Simulation summary

Task: estimate the r²SCAN result for Li2PtGa (P42/mmc).
Answer: ρ 8.45 g/cc, atomization energy per atom 3.60 eV/atom and density of states at the Fermi energy 0.274 per eV per atom

Task: estimate the r²SCAN result for Ir4CuB2 (C2/m).
Answer: ρ 16.93 g/cc, atomization energy per atom 6.52 eV/atom and density of states at the Fermi energy 0.497 per eV per atom

Task: estimate the r²SCAN+D4 result for BiThO3(IO3) (P21/c).
Answer: εs 30.3

Q: What does GGA-PBEsol give for SnNbS2 (P-6m2)?
A: The line resistivity at 8 nm linewidth and 300 K (square cross-section) is 29.6 μΩ·cm.

Task: estimate the r²SCAN result for Lu2CdZn (Fm-3m).
Answer: average volume per atom 22.5 A^3/atom

Task: estimate the r²SCAN+rVV10 result for RaPb2Bi2Sb2 (R-3m).
Answer: average volume per atom 36.9 A^3/atom

Q: What does r²SCAN give for Zr3Ru3As2P (P-62m)?
A: The average volume per atom is 16.0 A^3/atom.

Task: estimate the GGA-PBEsol result for NaTaO3 (R3c).
Answer: maximum longitudinal piezoelectric constant e33 5.45 C m⁻², maximum longitudinal piezoelectric strain coefficient 27.8 pC/N, g33,max 17.8 mV m/N, maximum shear-mode piezoelectric charge coefficient 37.0 pC/N, hydrostatic piezoelectric charge coefficient 14.5 pC/N and maximum electromechanical coupling coefficient k_t² 8.2 %

Task: estimate the PET-OMAD, Reuss's bound at 300 K (on a structure that the potential relaxed and DFT didn't) result for TiTc2Al (Fm-3m).
Answer: bulk modulus in the Reuss approximation at 300 K computed with a machine-learned force field 193 GPa

Q: What does r²SCAN with independent particles and HSE06's gap, at 589 nm give for BeSn4O2(BO3)2 (P-4)?
A: The double refraction at 589 nm (if that is longer than the direct-gap wavelength) is 0.442 and the refractive index n at 589 nm (below the direct band gap) is 2.46.

Task: estimate the r²SCAN+rVV10 result for AgI3O8 (I-4).
Answer: maximum Brillouin figure of merit n⁷p²/(ρv) 1533.4 10⁻⁹ m² s/kg, dn_avg/dP 46.40 10⁻³ per GPa, max. stress optical coefficient (SOC) 24.4 per TPa and maximum acousto-optic figure of merit M2 for longitudinal waves 85.26 10⁻¹⁵ s³/kg

Task: estimate the a calculation of effective masses (r²SCAN on HSE06's structure, without spin-orbit coupling) result for NaPb2LaSe4 (I4/mmm).
Answer: magnitude of the exchange splitting of the valence band edge 0.00 eV and mean m* of the heavier charge carrier (r²SCAN) 0.21 m0

Q: What does r²SCAN+rVV10 give for TlAuCl4 (I41/a)?
A: The ρ is 5.44 g/cc, the E_compound − E_competing phases is 55 meV atom⁻¹ and the atomization energy per atom is 2.64 eV/atom.

Q: What does Boltzmann equation in PET-MAD (on a structure that the potential relaxed and DFT didn't) give for Na2ScInO4 (R-3m) (temperature: 300)?
A: The orientationally averaged κph at T = 300 K from the BTE with MLIP force constants is 8.30 W m-1 K-1, the BTE-calculated κ_latt in the direction of easiest heat flow at 300 K (ML interatomic potential) is 11.10 W m-1 K-1, the lowest directional lattice thermal conductivity at 300 K from the Boltzmann transport equation with a machine-learning interatomic potential is 2.70 W m-1 K-1, the κph anisotropy ratio (max/min, 300 K, MLFF + BTE) is 4.17, the κL,avg (300 K, isotopically pure, BTE, MLIP) is 8.30 W m-1 K-1 and the MLIP-BTE average phonon linewidth normalized by frequency at 300 K is 2.2 %.

Q: What does HSE give for PrAgCl4 (P3) (remark: 4f levels left out)?
A: The calculated minimum direct band gap is 4.96 eV.

Task: estimate the HSE result for Tl2Sn2Te3 (C2/m).
Answer: calculated minimum direct band gap 0.81 eV